We ran HSE06-D3(BJ)//r²SCAN+rVV10 on the ligand transfer F* + Ga(NMe2)3 → NMe2* + GaF(NMe2)2, which hands NMe2 to a top Zn atom (originally bonded to 4 F and 1 O) on fluorinated (10-10)-oriented wurtzite ZnO, fluorine areal density 11.9×10¹⁴ cm⁻² (surface area of 1.34 nm² per cell) (remark: r2SCAN+rVV10 missed its lab check on barriers; a higher saddle may lie on the way; a more strongly bound state lies off this path; the path was followed in a higher electronic state; the surface is metastable, as it has a lower form) and found that its effective barrier including desorption, defined as the largest rise from any state to a later state is 1.75 eV. When the etch step (*Si)2(*SiCl)SnCl → the surface without it + SnCl2(g) (SnCl2 leaving, with its neighbour's Cl; Sn in place of the reacting Si atom) on Si(100)-(2×1), with one Cl on each dimer atom (1.18 nm² cell) is calculated with r²SCAN+rVV10 (remark: this method missed its lab check on barriers; for the first to leave a perfect terrace; other bonds change too; the saddle may be that of another motion), the overall reaction barrier, taken as the greatest climb from any state to a later one on the energy profile including desorption is 4.59 eV. When the reaction O-H* + MoO2Cl2 → O-MoO2Cl* + HCl (first ligand exchange) on amorphous HfO₂ with 6.7×10¹⁴ OH/cm² (A = 1.19 nm² per surface cell) is calculated with rev-vdW-DF2//r²SCAN+rVV10 (remark: r2SCAN+rVV10 missed its lab check on barriers; one patch of a glass that a learned potential made; other bonds change too; the path ends above the lowest product, and the step's own rise may be far lower; the saddle may be that of another motion), the energetic span of the reaction path, desorption included (largest rise from any state to a later one) is 1.08 eV. When outward diffusion of O at the Pt(111) surface (the most weakly bound atom of an adsorbed layer of 10.6 O atoms/nm² (5 per cell), with the others left on the surface, from its most stable site up to 2.15 Å deep to that on the surface) is calculated with r²SCAN+rVV10 on rescaled rev-vdW-DF2 geometries (remark: not checked against measurements; the layer reconstructs the surface, and other reconstructions may be lower), the overall energy barrier without zero-point correction is 1.06 eV. When the ligand transfer F* + Al(C2H5)3 → C2H5* + AlF(C2H5)2, which hands C2H5 to a top Si atom (originally bonded to 3 O and 1 F) on amorphous SiO₂ with 4.1 F/nm² (surface area of 1.45 nm² per cell) is calculated with ωB97M-V//r²SCAN+rVV10 (remark: r2SCAN+rVV10 missed its lab check on barriers; a higher saddle may lie on the way; a more strongly bound state lies off this path; one patch of a glass that a learned potential made; the surface is metastable, as it has a lower form), the effective barrier including desorption, defined as the largest rise from any state to a later state is 0.95 eV. We ran rev-vdW-DF2 on outward S diffusion at stepped Ru(10-15) (1.0 S atoms/nm², from the most stable subsurface site within 2.15 Å of the surface to the most stable surface site) (remark: not checked against measurements; a host atom moved far off its site; metastable, as a structure with a displaced host atom lies lower; the saddle leads to a state with a displaced host atom) and found that its overall energy barrier without zero-point correction is 0.73 eV, its ΔZPE‡ is -0.02 eV and its pre-exponential factor k0 of the rate coefficient at 300 °C is 5.7e+12 s⁻¹. We ran RPBE on rescaled rev-vdW-DF2 geometries on H migration (inward) at ZrSi₂(021) (Si termination) (axes c < a < b, the most weakly bound atom of an adsorbed layer of 9.8 H atoms/nm² (6 per cell), with the others left on the surface, from its most stable site up to 2.58 Å deep to that 2.58 to 5.16 Å deep) (remark: not checked against measurements) and found that its overall energy barrier without zero-point correction is 0.35 eV.